Computed values

Formula; Symmetry; Case; Method; Remark; Result
CF4 precursor or reactant on an unpassivated monoclinic ZrO2(-111) surface; -; intact molecule, surface coverage 0.75 nm^-2; r2SCAN+rVV10; -; "length of the shortest adsorbate-to-surface F-Zr bond 2.67 Å; largest Δr(C–F) upon adsorption 0.018 Å"
bare ruthenium(0001); -; "reaction HfCp(OMe)3 → Hf(C5H5)(OMe)2* + OMe* (HfCp(OMe)3 = (cyclopentadienyl)trimethoxohafnium) at a full inhibitor layer of acetic acid (bound by AcOH → C2H3O2* + ½ H2; 7.6 per nm²), 1.57 nm² supercell, gas pressure 10 Pa"; transition-state theory on rev-vdW-DF2//r2SCAN+rVV10; "not checked against measurements; from a constrained structure, not a true saddle; the inhibitors move aside, over an unknown barrier; with estimated vibrations"; "k_B T² d ln k/dT for the reaction from the adsorbed state at 250 °C 4.44 eV; lg(k/s⁻¹) for the reaction starting from the adsorbed state, 250 °C -33.7; log10 of the reactive sticking probability at 250 °C -48.8"
MoCl3 adsorbed on Si-terminated t-MoSi2(112); -; -; r2SCAN+rVV10//rev-vdW-DF2; "the same calculation in rev-vdW-DF2 missed its lab check on binding energies; some starts fell apart, so it may be short-lived"; "G_ads (harmonic), 10 Pa, 200 °C -3.34 eV; G_ads (harmonic), 10 Pa, 300 °C -3.06 eV; G_ads (harmonic), 10 Pa, 400 °C -2.77 eV"
Si(100)-(2×1), with one OH and one H on each dimer, and every OH on the same side of the row; -; reaction Si-H* + SiMe3(NMe2) → Si-SiMe3* + HNMe2 (SiMe3(NMe2) = (dimethylamino)trimethylsilane), 1.18 nm² cell, gas at 10 Pa; transition-state theory on r2SCAN+rVV10; "this method missed its lab check on sticking probabilities; with estimated vibrations"; "log10 of the first-order pre-exponential factor for reaction of the adsorbed species in s⁻¹ at 250 °C 11.4; lg(k/s⁻¹) for the reaction starting from the adsorbed state, 250 °C -3.8"
the gas-phase dissociation CClBr⁻ → CBr⁻ + Cl; -; -; ωB97M-V//ωB97X-D3(BJ); not checked against measurements; dissociation energy at 0 K 3.69 eV
bare cobalt(0001); -; dicarbonyl(methylcyclopentadienyl)(nitrosyl)molybdenum adsorbed, 0.84 nm² of surface per supercell; RPBE//r2SCAN+rVV10; not checked against measurements; molecular adsorption energy (negative if bound) -0.34 eV
gaseous RuCl2(CO); -; name: carbonyldichlororuthenium; ωB97X-D3(BJ); -; "charge on the Ru atom from Hirshfeld population analysis (HPA) 0.53 e; Hirshfeld charge on each Cl atom -0.27 e; CO ligand charge (Hirshfeld) 0.01 e; integrated spin density on the Ru atom (Hirshfeld partitioning) 1.78; Hirshfeld spin population ρ_spin of each Cl 0.12; spin population (Hirshfeld) of coordinated CO -0.02"
alpha-quartz SiO2; P3221; As on Si's site next to B on Si's site, charge +1, spin 1/2, about C1 symmetry, nucleus: Si with 4 O at 1.60 to 1.65 Å, 3.32 Å from the atom with the most spin; hybrid DFT (HSE06); "HSE06, which gave the structure, may spread the hole too far; the isotropic part lacks core polarization"; "smallest-magnitude principal value of the ²⁹Si hyperfine tensor 11.9 MHz; ²⁹Si A-tensor principal component of second-largest magnitude 13.1 MHz; ²⁹Si A-tensor eigenvalue of greatest magnitude 13.9 MHz"